Calculated properties

1. TbZnSn2 (space group P4/nmm): DFT (r2SCAN) mean Bader atomic volume of terbium 18.4 Å3, mean Bader atomic volume of zinc 17.5 Å3, mean Bader atomic volume of tin 28.5 Å3
2. Rb2Y2SnS6 (space group #12): r²SCAN+rVV10 mean Bader atomic volume of rubidium 28.3 Å3, mean Bader atomic volume of yttrium 14.4 Å3, mean Bader atomic volume of tin 14.8 Å3, mean Bader atomic volume of sulfur 32.9 Å3
3. Cs2Ce3S6 (space group #12): r²SCAN+rVV10 mean Bader atomic volume of cesium 38.5 Å3, mean Bader atomic volume of cerium 19.8 Å3, mean Bader atomic volume of sulfur 34.7 Å3
4. Rb2LiGaAs2 (space group Ibam): r²SCAN+rVV10 mean Bader atomic volume of rubidium 29.3 Å3, mean Bader atomic volume of lithium 4.0 Å3, mean Bader atomic volume of gallium 16.2 Å3, mean Bader atomic volume of arsenic 40.1 Å3
5. Ba6PtAg2 (space group #14): DFT (r2SCAN) mean Bader atomic volume of barium 43.5 Å3, mean Bader atomic volume of platinum 43.2 Å3, mean Bader atomic volume of silver 54.2 Å3
6. C11H18INO6 (space group P21): r²SCAN+rVV10 mean Bader atomic volume of carbon 7.3 Å3, mean Bader atomic volume of hydrogen 6.1 Å3, mean Bader atomic volume of oxygen 15.0 Å3, mean Bader atomic volume of nitrogen 13.2 Å3, mean Bader atomic volume of iodine 47.6 Å3
7. Ag8InGa2 (space group C2/m): DFT (r2SCAN) mean Bader atomic volume of silver 17.8 Å3, mean Bader atomic volume of indium 18.2 Å3, mean Bader atomic volume of gallium 15.7 Å3
8. Ti2RhAuAl2 (space group #187): DFT (r2SCAN) mean Bader atomic volume of titanium 10.9 Å3, mean Bader atomic volume of rhodium 26.5 Å3, mean Bader atomic volume of gold 28.4 Å3, mean Bader atomic volume of aluminum 8.3 Å3
9. LiPb2InBr6 (space group R3): r²SCAN+rVV10 mean Bader atomic volume of lithium 4.1 Å3, mean Bader atomic volume of lead 25.5 Å3, mean Bader atomic volume of indium 31.0 Å3, mean Bader atomic volume of bromine 40.3 Å3
10. C6H10CuLi2O11 (space group #2): r²SCAN+rVV10 mean Bader atomic volume of lithium 3.1 Å3, mean Bader atomic volume of copper 10.3 Å3, mean Bader atomic volume of hydrogen 3.5 Å3, mean Bader atomic volume of carbon 6.1 Å3, mean Bader atomic volume of oxygen 16.1 Å3
11. AuGeSe (space group #29): DFT (r2SCAN) mean Bader atomic volume of gold 22.1 Å3, mean Bader atomic volume of germanium 17.3 Å3, mean Bader atomic volume of selenium 23.9 Å3
12. LiNbSeS (space group #164): DFT (r2SCAN) mean Bader atomic volume of lithium 3.5 Å3, mean Bader atomic volume of niobium 14.2 Å3, mean Bader atomic volume of selenium 26.4 Å3, mean Bader atomic volume of sulfur 24.0 Å3